Task: estimate the HSE06 hybrid DFT result for a near-interface P–H complex (P on the Si site) in HfO2/Si(001) (0.4 Å into the Si from interface 1, the upper (001) face of Si against HfO2) (remark: one site in one model; includes a wider rearrangement of the stack; not checked against measurements).
Answer: binding energy E_b vs. H_i located 7.9 Å into the Si (E_F at mid-gap of Si, positive = bound) 0.92 eV and binding energy with respect to the hydrogen interstitial 7.9 Å deep in the silicon (positive when bound) for a Fermi level at the silicon conduction band edge 1.98 eV